Computed values

orthorhombic AgHgSI (space group Pmma, no. 51), under biaxial strain of +1.6% in the (001) plane | PET-OMat-S (machine-learned potential) | ΔE vs. the undeformed cell: 1.314 meV atom⁻¹ | mean in-plane normal stress in the tension-positive convention: 0.432 GPa
tetragonal Ta₃Pb (space group I4̄2m, no. 121), (110) plane strained biaxially by -4.5%, remaining dimensions unchanged | SevenNet-l3i5 (machine-learned potential) | ΔE vs. the undeformed cell: 78.48 meV atom⁻¹ | mean in-plane normal stress in the tension-positive convention: -15.91 GPa
orthorhombic RbTe (space group Pbam, no. 55), +2.4% [100] uniaxial strain, lateral dimensions fixed | MACE-MPA-0 (machine-learned potential) | ΔE vs. the undeformed cell: 1.066 meV atom⁻¹ | axial stress under uniaxial loading (tensile positive): 0.326 GPa
MnSbS2Br (space group C2/m), -3% biaxial strain in the (001) plane, other dimensions held | MACE-MPA-0 (machine-learned potential) | ΔE vs. the undeformed cell: 12.44 meV atom⁻¹ | mean in-plane normal stress in the tension-positive convention: -2.911 GPa